First-principles data

With r²SCAN with HSE06's shift, we obtain for amorphous Ta-Nb-Ge-O (cation ratio Ta:Nb:Ge = 56:30:14) (remark: a learned potential made the glass) a calculated Tauc gap of 4.39 eV and a refractive index at 633 nm of 2.082. Calculations on amorphous S-Te-Ge-Si (30 at.% Te, 20 at.% Ge and 12 at.% Si, balance S) with r²SCAN with HSE06's shift (remark: a learned potential made the glass; this method failed a lab check: Tauc gap, between like materials) yield a calculated Tauc gap of 0.932 eV. Calculations on amorphous Si23.7Al6.7Y6.7O54.2N8.8 with r²SCAN with HSE06's shift (remark: a learned potential made the glass) yield a calculated Tauc gap of 5.59 eV and a refractive index at 633 nm of 1.702. With r²SCAN with HSE06's shift, we obtain for amorphous Ga-Ta-Hf-O (cation ratio Ga:Ta:Hf = 39:33:28) (remark: a learned potential made the glass) a calculated Tauc gap of 4.99 eV and a refractive index at 633 nm of 2.000. Calculations on amorphous Ge22Ag15S63 with r²SCAN with HSE06's shift (remark: a learned potential made the glass; this method failed a lab check: Tauc gap, between like materials) yield a calculated Tauc gap of 1.86 eV. With r²SCAN with HSE06's shift, we obtain for amorphous Si15.4Y15B10.1O41.7N17.9 (remark: a learned potential made the glass) a calculated Tauc gap of 4.66 eV and a refractive index at 633 nm of 1.860. Calculations on amorphous Si54B46 oxide with r²SCAN with HSE06's shift (remark: a learned potential made the glass) yield a calculated Tauc gap of 8.23 eV and a refractive index at 633 nm of 1.460. With r²SCAN with HSE06's shift, we obtain for amorphous Sn35Ge30W20Zn15 oxide (remark: a learned potential made the glass) a calculated Tauc gap of 3.75 eV and a refractive index at 633 nm of 1.922. Calculations on amorphous Si-B-P-O (cation ratio Si:B:P = 67:23:10) with r²SCAN with HSE06's shift (remark: a learned potential made the glass) yield a calculated Tauc gap of 7.94 eV and a refractive index at 633 nm of 1.469. With r²SCAN with HSE06's shift, we obtain for amorphous Se-Ge-In (38 at.% Ge and 16 at.% In, balance Se) (remark: a learned potential made the glass; this method failed a lab check: Tauc gap, between like materials) a calculated Tauc gap of 0.594 eV. With r²SCAN with HSE06's shift, we obtain for amorphous Si-K-Na-Ge-O (cation ratio Si:K:Na:Ge = 50:25:15:10) (remark: a learned potential made the glass) a calculated Tauc gap of 5.43 eV and a refractive index at 633 nm of 1.515. With r²SCAN with HSE06's shift, we obtain for amorphous Si-P-O (cation ratio Si:P = 72:28) (remark: a learned potential made the glass) a calculated Tauc gap of 7.75 eV and a refractive index at 633 nm of 1.490. With r²SCAN with HSE06's shift, we obtain for amorphous Se-Ge-In (36 at.% Ge and 9 at.% In, balance Se) (remark: a learned potential made the glass; this method failed a lab check: Tauc gap, between like materials) a calculated Tauc gap of 0.913 eV. Calculations on amorphous Ge2Sb2SeS5 with r²SCAN with HSE06's shift (remark: a learned potential made the glass; this method failed a lab check: Tauc gap, between like materials) yield a calculated Tauc gap of 1.71 eV. With r²SCAN with HSE06's shift, we obtain for amorphous Si-Se-As-Ga (33 at.% Se, 22 at.% As and 9 at.% Ga, balance Si) (remark: a learned potential made the glass; this method failed a lab check: Tauc gap, between like materials) a calculated Tauc gap of 1.53 eV. Calculations on amorphous Ti-Bi-O (cation ratio Ti:Bi = 92:8) with r²SCAN with HSE06's shift (remark: a learned potential made the glass) yield a calculated Tauc gap of 3.94 eV and a refractive index at 633 nm of 2.473.